DFT results

According to PET-MAD-S 1.6+D3(BJ) (machine-learned potential), cubic Cs2PbZnF6 (Fm-3m) has a shear modulus (Hill average) of 25.15 GPa, a Young's modulus (Hill average) of 66.23 GPa, an elastic constant C11 of 102.5 GPa, an elastic constant C12 of 39.03 GPa, an elastic constant C44 of 21.52 GPa and a Poisson's ratio (Hill average) of 0.317.
When Si0.5Ge0.5 (alloy, amorphous) is measured, the optical gap is 1.43 eV (film, hydrogenated a-Si,Ge:H, about 50 at.% Ge, magnetron sputtered, Tauc plot). At the PBEsol level, zinc-blende SiGe (F-43m) (at 1.5 GPa) shows a computed band gap of 0.44 eV.
In the lab, unstrained MnPd (P4/mmm) shows an ordered moment of 4.4 μB (for Mn, neutron diffraction). At the r2SCAN+SOC level, CsCl-type MnPd (biaxially strained by -2.4% in the (001) plane) (remark: not the ground state) shows a density of states within about 0.2 eV of the Fermi level of 0.363 states/eV per atom, a largest spin moment on one atom of 4.162 μB and a largest orbital moment on one atom, in size of 0.028 μB.
At the HSE06 level, orthorhombic Ba2Sb2O7 (Imma) shows a lowest optical phonon at the zone centre (negative if imaginary) of 38.19 cm⁻¹.
At the DD-RSH-CAM+SOC level, Na2TeSOF4 (Cm) shows a computed band gap of 5.79 eV.
At the HISS level, trigonal germanium disulfide (P3121) (under biaxial strain of +1.5% in the (0001) plane, other dimensions fixed) (remark: without LO-TO splitting) shows a highest zone-center phonon of 439 cm⁻¹.
Experimentally, unstrained SiC (3C, F-43m) has a smallest direct gap of 6.0 eV (298 K). At the OFR2 level, 4H-silicon carbide (biaxially strained by +3% in the (10-10) plane) shows a computed smallest direct gap of 3.180 eV.
At the r2SCAN-L level, orthorhombic ZrTaNiSi3 (Amm2) shows a density of states within about 0.2 eV of the Fermi level of 0.532 states/eV per atom.